Calculated properties

4H-CSi, C$_{i}$-C$_{Si}$, 4H polytype, charge -1, spin 1/2, on the quasi-cubic site of Si, about Cs symmetry, nucleus: Si with 4 C at 1.88 Å, 2.72 Å from the atom with the most spin, mean of 2 alike; r2SCAN on HSE06 geometries (remark: the isotropic part lacks core polarization); A$_{iso}$(²⁹Si) -67.1 MHz; ²⁹Si anisotropic HFCC A$_{aniso}$ (A∥ = A$_{iso}$ + 2A_aniso) -3.72 MHz